DFT results

DFT-r2SCAN predicts that the (010) orthorhombic Pd$_{2}$In surface in Pnma (6.3 Å thick) has a work function of 4.51 eV.